DFT results

With r2SCAN ΔSCF on r2SCAN+rVV10 geometries, we obtain for an Al atom (in C3H8AlO2; bonded to 2 O, and to 3 O of the surface) of the adsorbed product of the step O-AlMe(OiPr)* + H2O → O-Al(OH)(OiPr)* + CH4 (earlier: AlMe2(OiPr) monomer binds at O-H and loses Me as CH4) on hydroxylated α-Al2O3 (0001) facet with bridge-bonded OH at a surface concentration of 15.3/nm² (adsorbed at an areal density of 0.73/nm²) (remark: its lab check passed, but had no case like this; the product may have lower forms) an Al 2p3/2 BE shift from the substrate signal of 0.22 eV, an initial-state component of the Al 2p3/2 binding energy shift with respect to the substrate line of -0.23 eV and a final-state component of the Al 2p3/2 CLS (referenced to the substrate line) of 0.45 eV.

Calculations on a surface Al atom (bonded to 6 Ni and 3 Al, and to O of the adsorbate; 0.2 Å above the adsorbate-free surface's top heavy atom) beside intact adsorbed MoOCl4 on bare NiAl(110) (coverage 1.08 per nm²) with RPBE ΔSCF on r2SCAN+rVV10 geometries (remark: its lab check passed, but had no case like this; may be in another magnetic state; at best metastable, as a reacted form is lower) yield an Al 2p3/2 BE shift from the substrate signal of 0.32 eV.